Calculated properties

Q: What does PBEsol give for the rocksalt barium telluride(110) surface (4.9 Å thin film)?
A: The ionisation energy is 4.44 eV.
In the lab, BaTe (cubic, Fm-3m) shows an ionisation energy of 4.8 eV (298 K, photoelectric threshold).

Q: What does PBEsol give for an ultrathin sheet of SnGeS2Se2 (remark: doubtful)?
A: The ionisation energy is 6.10 eV.

Task: estimate the PBE result for the ScGaN2(11-20) surface (space group P3m1, trigonal) (10.2 Å thin film).
Answer: ionisation energy 4.36 eV

Q: What does PBE give for the ScGaAlN3(010) surface (space group Imm2, orthorhombic) (8.8 Å thin film)?
A: The ionisation energy is 4.49 eV.

Q: What does PBEsol give for the zincblende boron phosphide(110) surface (space group F-43m, cubic) (20.9 Å thin film)?
A: The ionisation energy is 5.49 eV.

Task: estimate the HSE06 result for the 3C-aluminum nitride(110) surface (4.7 Å thin film).
Answer: ionisation energy 5.99 eV
Measurements on AlN (P63mc) find an ionisation energy of 9.5 eV (air-exposed epitaxial film, unchanged after sputter and anneal, synchrotron ARUPS).

Task: estimate the PBEsol result for the Ga2Al3As5(11-20) surface (space group R3m, rhombohedral) (6.1 Å thin film).
Answer: ionisation energy 5.17 eV

Q: What does r2SCAN give for the defect stannite zinc indium selenide(101) surface (5.1 Å thin film)?
A: The ionisation energy is 6.50 eV.